Computed values

At the DFT-PBE level, YAlF6 in Fm-3m shows a calculated minimum direct band gap of 7.35 eV.